Calculated properties

compound & symmetry & method & result \\
\hline
PtPd5V2 & I4/mmm, no. 139 & SCAN & average DOS within approximately ±0.4 eV of the Fermi level 0.881 states/eV per atom; near-E_F spin polarization 61.37 %; highest spin magnetic moment among all atomic sites 1.533 Bohr magnetons \\
MgYAlSi2 & P3m1 & HSE06 hybrid DFT & average DOS within approximately ±0.2 eV of the Fermi level 0.119 states/eV per atom; modulus of rigidity (Hill average) 52.52 GPa; isotropic Young's modulus in the Voigt–Reuss–Hill (VRH) scheme 127.5 GPa; second-order elastic constant C11 145.7 GPa; second-order elastic constant C12 47.88 GPa; second-order elastic constant C13 37.57 GPa \\
AlGaIn4NP5 & Cm, no. 8 & DFT (PBEsol) & maximum zone-centre vibrational frequency of the computational cell 478.3 cm⁻¹ \\
Sn2Cu2Ca & C2/m, no. 12 & HSEsol+SOC & average DOS within approximately ±0.2 eV of the Fermi level 0.271 states/eV per atom \\